{"formula": "Cs2Li2SeS", "sg": "P-1", "xc": "TPSS", "remark": "doubtful: it includes the strain energy of another functional's geometry", "enthalpy of mixing ΔH_mix from the Cmcm end members CsLiSe and CsLiS [meV/atom]": 1.310}